DFT results

Within mTASK, KSrTlCl6 [P312] is found to have an electron effective mass of 2.40 m0.